crystal & space group & functional & E$_{form}$ [eV per atom] \\
\hline
Co1 Ni1 Pt1 Si3 & Pm, #6 & DFT-r2SCAN & -0.45 \\